Formula & Case & Functional & Remark & Lowest-energy charge state with the Fermi level at the InP valence band edge [e] & Stable defect charge state at E$_F$ = E$_C$ of InP [e] \\
\hline
substitutional P on an In site near the Al$_2$O$_3$/InP(001) interface with In-terminated InP & 8.6 Å into the InP from interface 2, the lower cation-terminated (001) face of InP against Al2O3, at a site bonded to 4 P & HISS & one site in one model; shallow levels aren't counted; a stable charge may be missing & 1 & 0.00 \\